## ordered W₀.₂₅Mo₀.₇₅(331) (Fm3̄m)
r2SCAN results
work function: 4.24 eV

## Al₂Nb₃(111) (P4/mbm)
r2SCAN results
work function: 4.21 eV